{"formula": "C5H2AgN5", "sg": "Pna2_1, no. 33", "xc": "r2SCAN+rVV10", "H 1s PDOS per atom integrated over occupied states": 0.5, "occupied H 1s band center relative to the valence band maximum [eV]": -8.11}